Computed values

[HSE06] Zn4RhSc in F-43m: calculated band gap = 0.51 eV
[PBEsol] Zn2RhSc2La in I4mm: calculated band gap = 0.00 eV
[PBEsol+SOC] Heusler InAu2Hf: calculated band gap = 0.00 eV
[HSE06] wolframite InTaO4 in P2/c, +1% uniaxial strain along [010], other dimensions held: calculated band gap = 5.27 eV
[r2SCAN+SOC] tin nitride in Pnma, lattice fixed to that of Zr3N4: calculated band gap = 0.62 eV; vs experiment: unstrained Sn3N4 (γ, spinel, Fd-3m): band gap 1.55 eV
[AK13] layered hexagonal MoMgN2, -3% (10-10) biaxial strain: calculated band gap = 0.80 eV
[PBEsol] AlZnPdRh in P4mm, uniaxially strained by +3% along [110]: calculated band gap = 0.00 eV
[HSEsol] HgBiP in P3m1: calculated band gap = 0.00 eV
[optB86b-vdW] strontium hafnate in Cmcm, +1.5% (010) biaxial strain: calculated band gap = 3.90 eV; vs experiment: unstrained SrHfO3 (cubic perovskite, Pm-3m): band gap 6.1 eV
[r2SCAN+D3(BJ)] Zn3Be3S5Se in P3m1, ε_biax = +2% in the (0001) plane, all other strains zero: calculated band gap = 2.77 eV
[WC] SnSi4C in Imm2, at 12 GPa: calculated band gap = 0.00 eV
[HSE06] Au2GeS3 in Cc: calculated band gap = 1.71 eV
[HISS+SOC] K4TeSe in P4/mmm: calculated band gap = 2.91 eV
[r²SCAN] CaPd2Sn in R-3m: calculated band gap = 0.00 eV
[HISS] Pt2ReTi3 in P4/mmm: calculated band gap = 0.00 eV
[DD-RSH-CAM] ordered In0.5Al0.5Sb in P-4m2, ε_biax = +1.6% in the (001) plane, all other strains zero (remark: doubtful: the k-mesh, or the interpolation on it, may be too coarse): calculated band gap = 0.85 eV
[HSE03] ordered Zr0.25Hf0.75C in Cmmm, lattice fixed to that of ZrTa3C4: calculated band gap = 0.00 eV
[HSE06] ordered PbS0.75Se0.25 in R3m (remark: doubtful: the cells may differ in a second way, such as a distortion that only some of them made, so their differences needn't come from the stated change): calculated band gap = 1.87 eV
[B3LYP] ordered Mg0.8Zn0.2O in Immm, at 2 GPa: calculated band gap = 5.68 eV
[HSE06] D019 Mg3Y in P63/mmc: calculated band gap = 0.00 eV
[HSE06] PtMo3 in P2/m: calculated band gap = 0.00 eV; vs experiment: PtMo3 (phase not stated): band gap 0 eV (a metal, no gap)
[mBEEF] Zn2MgSrH8 in Cmmm: calculated band gap = 1.43 eV
[HSE06] CdHg3Zn2Se6 in P1: calculated band gap = 0.78 eV
[PBEsol] NiLi in R-3m: calculated band gap = 0.00 eV